When triclinic C<sub>2</sub>H<sub>18</sub>N<sub>8</sub>O<sub>8</sub>P<sub>2</sub> (P-1, No. 2) is calculated with r2SCAN+rVV10, the C 2p electron count per atom (filled states) is 1.8, the C 2p-band center vs. VBM (occupied states) is -6.16 eV, the H 1s electron count per atom (filled states) is 0.5, the H 1s-band center vs. VBM (occupied states) is -7.47 eV, the P 3p electron count per atom (filled states) is 1.1 and the P 3p-band center vs. VBM (occupied states) is -5.64 eV. We ran r2SCAN+rVV10 on tetragonal Hg<sub>2</sub>Rb<sub>3</sub>Cl<sub>7</sub> (I4/mmm, No. 139) and found that its Rb 4p electron count per atom (filled states) is 6.0, its Rb 4p-band center vs. VBM (occupied states) is -9.54 eV, its Hg 5d electron count per atom (filled states) is 10, its Hg 5d-band center vs. VBM (occupied states) is -5.73 eV, its Cl 3p electron count per atom (filled states) is 5.7 and its Cl 3p-band center vs. VBM (occupied states) is -1.91 eV. We ran r²SCAN on hexagonal Sn<sub>3</sub>PdIr<sub>2</sub>Sc<sub>3</sub> (P-62m, No. 189) and found that its Sc 3d electron count per atom (filled states) is 1.9, its Sc 3d-band center vs. E<sub>F</sub> (occupied states) is -2.32 eV, its Ir 5d electron count per atom (filled states) is 8.1, its Ir 5d-band center vs. E<sub>F</sub> (occupied states) is -2.67 eV, its Pd 4d electron count per atom (filled states) is 9.3 and its Pd 4d-band center vs. E<sub>F</sub> (occupied states) is -4.09 eV. We ran r2SCAN+U on triclinic SrZnMnP<sub>2</sub>O<sub>8</sub> (P-1, No. 2) and found that its Zn 3d electron count per atom (filled states) is 9.9, its Zn 3d-band center vs. VBM (occupied states) is -5.24 eV, its Mn 3d electron count per atom (filled states) is 5.2, its Mn 3d-band center vs. VBM (occupied states) is -2.05 eV, its P 3p electron count per atom (filled states) is 1.0 and its P 3p-band center vs. VBM (occupied states) is -5.94 eV. When monoclinic MnCaSr<sub>2</sub>O<sub>6</sub> (Pm, No. 6) is calculated with r2SCAN+U, the Mn 3d electron count per atom (filled states) is 4.8, the Mn 3d-band center vs. E<sub>F</sub> (occupied states) is -3.49 eV, the O 2p electron count per atom (filled states) is 5.0 and the O 2p-band center vs. E<sub>F</sub> (occupied states) is -2.06 eV. When orthorhombic GaY<sub>3</sub>S<sub>6</sub> (Cmc2<sub>1</sub>, No. 36) is calculated with r²SCAN, the Y 4d electron count per atom (filled states) is 1.7, the Ga 4s electron count per atom (filled states) is 0.9, the Ga 4s-band center vs. VBM (occupied states) is -7.56 eV, the Ga 4p electron count per atom (filled states) is 1.7, the S 3p electron count per atom (filled states) is 4.7 and the S 3p-band center vs. VBM (occupied states) is -1.99 eV. We ran r2SCAN+rVV10 on triclinic PdSBrCl (P-1, No. 2) and found that its Pd 4d electron count per atom (filled states) is 8.8, its Pd 4d-band center vs. VBM (occupied states) is -2.25 eV, its S 3p electron count per atom (filled states) is 4.1, its S 3p-band center vs. VBM (occupied states) is -4.03 eV, its Br 4p electron count per atom (filled states) is 5.0 and its Br 4p-band center vs. VBM (occupied states) is -2.45 eV. When monoclinic Ho<sub>3</sub>Si<sub>3</sub>O<sub>10</sub>F (P2<sub>1</sub>/c, No. 14) is calculated with r²SCAN, the Ho 5d electron count per atom (filled states) is 1.1, the Ho 5d-band center vs. VBM (occupied states) is -2.98 eV, the Si 3p electron count per atom (filled states) is 0.9, the Si 3p-band center vs. VBM (occupied states) is -3.99 eV, the O 2p electron count per atom (filled states) is 5.1 and the O 2p-band center vs. VBM (occupied states) is -2.30 eV. When orthorhombic PdNi<sub>2</sub>Sb (Pmmn, No. 59) is calculated with r²SCAN, the Sb 5p electron count per atom (filled states) is 3.5 and the Sb 5p-band center vs. E<sub>F</sub> (occupied states) is -4.99 eV. We ran r2SCAN+rVV10 on rhombohedral Cd<sub>3</sub>CaBr<sub>8</sub> (R-3m, No. 166) and found that its Cd 4d electron count per atom (filled states) is 10, its Cd 4d-band center vs. VBM (occupied states) is -6.93 eV, its Br 4p electron count per atom (filled states) is 5.6 and its Br 4p-band center vs. VBM (occupied states) is -1.29 eV. We ran r2SCAN+U on SrFe(TeO3)2 (C2/c) and found that its O 2p electron count per atom (filled states) is 5.1 and its O 2p-band center vs. VBM (occupied states) is -3.71 eV. We ran r²SCAN on hexagonal Cd<sub>2</sub>HgMg<sub>6</sub> (P-62m, No. 189) and found that its Hg 5d electron count per atom (filled states) is 9.9, its Hg 5d-band center vs. E<sub>F</sub> (occupied states) is -8.22 eV, its Cd 4d electron count per atom (filled states) is 10 and its Cd 4d-band center vs. E<sub>F</sub> (occupied states) is -9.37 eV. When rhombohedral Sc<sub>8</sub>P<sub>3</sub>NS<sub>4</sub> (R-3m, No. 166) is calculated with r²SCAN, the S 3p electron count per atom (filled states) is 4.8 and the S 3p-band center vs. E<sub>F</sub> (occupied states) is -5.05 eV. We ran r2SCAN+rVV10 on AgInAl4Se8 (C2) and found that its Ag 4d electron count per atom (filled states) is 9.8, its Ag 4d-band center vs. VBM (occupied states) is -2.69 eV, its In 5s electron count per atom (filled states) is 1.0, its In 5s-band center vs. VBM (occupied states) is -6.28 eV, its In 5p electron count per atom (filled states) is 1.5 and its Al 3p electron count per atom (filled states) is 1.7. We ran r²SCAN on rhombohedral AuNi<sub>3</sub>As<sub>8</sub> (R-3, No. 148) and found that its Ni 3d electron count per atom (filled states) is 8.7, its Ni 3d-band center vs. E<sub>F</sub> (occupied states) is -2.84 eV, its Au 5d electron count per atom (filled states) is 9.3, its Au 5d-band center vs. E<sub>F</sub> (occupied states) is -5.89 eV, its As 4s electron count per atom (filled states) is 1.8 and its As 4s-band center vs. E<sub>F</sub> (occupied states) is -11.24 eV. We ran r²SCAN on orthorhombic Ga<sub>5</sub>AgLa<sub>6</sub> (Immm, No. 71) and found that its La 5d electron count per atom (filled states) is 2.2, its La 5d-band center vs. E<sub>F</sub> (occupied states) is -1.85 eV, its La 4f electron count per atom (filled states) is 0.2, its La 4f-band center vs. E<sub>F</sub> (occupied states) is -1.01 eV, its Ag 4d electron count per atom (filled states) is 9.7 and its Ag 4d-band center vs. E<sub>F</sub> (occupied states) is -4.85 eV. When rhombohedral SnAg<sub>6</sub>F<sub>12</sub> (R-3, No. 148) is calculated with r²SCAN, the Ag 4d electron count per atom (filled states) is 9.7, the Ag 4d-band center vs. E<sub>F</sub> (occupied states) is -1.70 eV, the Sn 5s electron count per atom (filled states) is 0.5, the Sn 5s-band center vs. E<sub>F</sub> (occupied states) is -8.33 eV, the Sn 5p electron count per atom (filled states) is 0.7 and the Sn 5p-band center vs. E<sub>F</sub> (occupied states) is -5.97 eV. We ran r2SCAN+U on monoclinic MnKHP<sub>3</sub>O<sub>10</sub> (C2/c, No. 15) and found that its K 3p electron count per atom (filled states) is 6.0, its K 3p-band center vs. VBM (occupied states) is -12.01 eV, its Mn 3d electron count per atom (filled states) is 4.8, its Mn 3d-band center vs. VBM (occupied states) is -3.73 eV, its H 1s electron count per atom (filled states) is 0.4 and its H 1s-band center vs. VBM (occupied states) is -8.40 eV. We ran r²SCAN on K2GeO2 (P-1) and found that its O 2p electron count per atom (filled states) is 5.1 and its O 2p-band center vs. VBM (occupied states) is -3.16 eV. We ran r2SCAN+U on orthorhombic NiMg<sub>2</sub>O<sub>4</sub> (Imma, No. 74) and found that its Ni 3d electron count per atom (filled states) is 7.9, its Ni 3d-band center vs. VBM (occupied states) is -3.97 eV, its O 2p electron count per atom (filled states) is 5.2 and its O 2p-band center vs. VBM (occupied states) is -2.53 eV. When orthorhombic NbFeTe<sub>4</sub> (Pmn2<sub>1</sub>, No. 31) is calculated with r2SCAN+rVV10, the Te 5p electron count per atom (filled states) is 4.2 and the Te 5p-band center vs. E<sub>F</sub> (occupied states) is -3.19 eV. We ran r²SCAN on tetragonal CoZnON (P4/nmm, No. 129) and found that its Zn 3d electron count per atom (filled states) is 10, its Zn 3d-band center vs. VBM (occupied states) is -6.53 eV, its Co 3d electron count per atom (filled states) is 7.0, its Co 3d-band center vs. VBM (occupied states) is -3.27 eV, its O 2p electron count per atom (filled states) is 5.1 and its O 2p-band center vs. VBM (occupied states) is -4.19 eV. When orthorhombic Zn<sub>8</sub>Au<sub>3</sub>Pt (Fmmm, No. 69) is calculated with r²SCAN, the Pt 5d electron count per atom (filled states) is 9.4, the Pt 5d-band center vs. E<sub>F</sub> (occupied states) is -3.29 eV, the Au 5d electron count per atom (filled states) is 9.8, the Au 5d-band center vs. E<sub>F</sub> (occupied states) is -5.10 eV, the Zn 3d electron count per atom (filled states) is 10 and the Zn 3d-band center vs. E<sub>F</sub> (occupied states) is -7.43 eV. We ran r²SCAN on trigonal InTiHfN (P-3m1, No. 164) and found that its In 5p electron count per atom (filled states) is 2.2, its In 5p-band center vs. E<sub>F</sub> (occupied states) is -3.20 eV, its N 2p electron count per atom (filled states) is 4.1 and its N 2p-band center vs. E<sub>F</sub> (occupied states) is -5.75 eV.